Simulation summary

| compound | space group | case | measured | theory | remark | result |
|---|---|---|---|---|---|---|
| NbBiPb₂O₆ | C2/m | - | - | SevenNet-0 (machine-learned potential) | - | lowest optical phonon at the zone centre (negative if imaginary) -71.18 cm⁻¹ |
| SiGe₄C₃ | I4̄2m | +4.5% biaxial strain parallel to (100), zero out-of-plane strain | - | HSE06 | - | calculated band gap 0.87 eV |
| rocksalt BaS | Fm3̄m | - | band gap = 3.81 eV (NaCl type, single crystal, 2 K, indirect, X conduction band to Γ valence band) | HSE06 | - | calculated band gap 3.11 eV |
| SnK₂SeTe | P2₁/m | uniaxial strain ∥ [010]: +0.75% | - | GGA-PBEsol | - | calculated smallest direct gap 1.127 eV |
| InMgH₅ | Immm | - | - | r²SCAN | - | volume 12.0 Å³ per atom |
| AlCu₂Sc₂ | Immm | - | - | HSE06 | - | density of states within about 0.2 eV of the Fermi level 0.600 states/eV per atom |
| ordered Hf₀.₅Ti₀.₅SSe | P3̄m1 | - | - | rev-vdW-DF2 | - | lowest optical phonon at the zone centre (negative if imaginary) 33.13 cm⁻¹ |
| Ga₅N₂As₃ | R3m | - | - | SCAN+rVV10 | doubtful: it includes the strain energy of another functional's geometry | formation energy -0.14 eV per atom |
| ordered Sr₀.₅Ca₀.₅Pd₄Sn₂ | I422 | - | - | WC | doubtful: it includes the strain energy of another functional's geometry | formation energy -0.68 eV per atom |
| NiSeO₃ | Pnma | -1.5% isotropic strain within the (001) plane | - | HSE06 | not the ground state | calculated band gap 4.15 eV |
| ordered CrSeCl₀.₅I₀.₅ | Pmm2 | - | - | PBEsol+DMFT | - | largest lasting moment of a d shell in the paramagnet 3.257 μB; largest instantaneous moment of a d shell 3.459 μB |
| Ni₂CoFeMn₂ | P3m1 | - | - | PBEsol+DMFT | - | largest lasting moment of a d shell in the paramagnet 3.467 μB; largest instantaneous moment of a d shell 3.639 μB |
| Cr₃Ta₃C₂N₄ | P3m1 | - | - | GGA-PBEsol | - | net magnetic moment 0.44 μB per atom |
| ordered MoSe₁.₅Te₀.₅ | P1̄ | ordered, space group P1̄, 46% unlike pairs | - | MACE-MPA-0 (machine-learned potential) | doubtful: it includes the strain energy of another functional's geometry | formation energy -0.49 eV per atom |
| Sr5Se2S2Te | Immm | - | - | GAM | - | calculated band gap 2.18 eV |
| PtCoRhTa | Pmmm | uniaxial strain ∥ [001]: +1% | - | r²SCAN | - | density of states within about 0.2 eV of the Fermi level 0.300 states/eV per atom; mean Fermi velocity 3.757 10⁵ m/s; spin polarisation near the Fermi level -66.27 %; largest spin moment on one atom 1.235 μB; energy relative to the unstrained cell 1.279 meV/atom; uniaxial stress, positive in tension 2.889 GPa |